First-principles data

GaBP2 [I-42d] by G0W0 from r²SCAN (with r²SCAN's spin-orbit coupling added) → computed direct bandgap E_g,dir (G0W0 with SOC) 1.91 eV, lowest direct bandgap relative to the fundamental bandgap (one-shot GW with spin-orbit interaction) 0.13 eV
MgZn₂O₃ [R3m, No. 160] by G0W0 from r²SCAN (with r²SCAN's spin-orbit coupling added) → computed direct bandgap E_g,dir (G0W0 with SOC) 3.64 eV, lowest direct bandgap relative to the fundamental bandgap (one-shot GW with spin-orbit interaction) 0.00 eV
BeGa₂O₄ [Pnma, No. 62] by G0W0 from r²SCAN (with r²SCAN's spin-orbit coupling added) → computed direct bandgap E_g,dir (G0W0 with SOC) 6.27 eV, lowest direct bandgap relative to the fundamental bandgap (one-shot GW with spin-orbit interaction) 0.00 eV
TlLa₂NbMo₂O₁₂ [P1̄, No. 2] by G0W0 from r²SCAN (with r²SCAN's spin-orbit coupling added) → computed direct bandgap E_g,dir (G0W0 with SOC) 5.04 eV, lowest direct bandgap relative to the fundamental bandgap (one-shot GW with spin-orbit interaction) 0.08 eV